First-principles data

## Ba4C2N4Br2ICl [P1]
DFT (PBEsol) results
remark: doubtful: it relaxed to a cell whose proportions differ from the given one's by over 8%
E$_{form}$: -1.51 eV per atom

## Ta$_3$Te$_2$ [I4/mmm]
rev-vdW-DF2 results
remark: doubtful: it includes the strain energy of another functional's geometry
E$_{form}$: -0.18 eV per atom

## Z-phase NbCrN
MS1 results
remark: doubtful: it includes the strain energy of another functional's geometry
E$_{form}$: -0.71 eV per atom

## MgRh$_2$Bi$_4$ [R-3m]
DFT (PBEsol) results
E$_{form}$: -0.21 eV per atom

## MgRu2Sn2 [P4/mbm]
HSE06 hybrid DFT results
remark: doubtful: it includes the strain energy of another functional's geometry
E$_{form}$: -0.25 eV per atom

## YAlN$_2$ [Pna2$_1$]
optB88-vdW results
remark: doubtful: it includes the strain energy of another functional's geometry
E$_{form}$: -1.82 eV per atom

## Ti4Ir2Co [R-3m]
BEEF-vdW results
remark: doubtful: it includes the strain energy of another functional's geometry
E$_{form}$: -0.57 eV per atom

## Au$_4$Ag$_3$Sn$_2$ [C2/m]
DFT (PBEsol) results
E$_{form}$: -0.09 eV per atom

## Cd2Ge2PBiAs2 [C2]
DFT-LDA results
remark: doubtful: it includes the strain energy of another functional's geometry
E$_{form}$: 0.02 eV per atom

## IrRh$_2$Ni$_2$Al$_5$ [R3m]
PET-OMat-S (machine-learned potential) results
E$_{form}$: -0.86 eV per atom

## Zr$_2$TiPd$_5$ [I4/mmm]
DFT (PBEsol) results
E$_{form}$: -0.71 eV per atom

## AgCuAl$_2$Se$_4$ [I-42m]
DFT-LDA results
remark: doubtful: it includes the strain energy of another functional's geometry
E$_{form}$: -0.56 eV per atom

## Sc$_2$AgAuAl$_2$ [P3]
AM05 results
remark: doubtful: it includes the strain energy of another functional's geometry
E$_{form}$: -0.58 eV per atom

## Mn$_3$PtS$_8$ [R-3m], two-dimensional structure, thickness 1 layer
SevenNet-l3i5 (machine-learned potential) results
remark: doubtful: it includes the strain energy of another functional's geometry
E$_{form}$: -0.49 eV per atom

## VSn$_2$Se$_6$ [R-3], two-dimensional structure, thickness 1 layer
DFT-LDA results
remark: not the ground state; doubtful: it includes the strain energy of another functional's geometry
E$_{form}$: -0.32 eV per atom

## Bi$_4$AlGa$_3$O$_{12}$ [P2]
SevenNet-0 (machine-learned potential) results
E$_{form}$: -1.72 eV per atom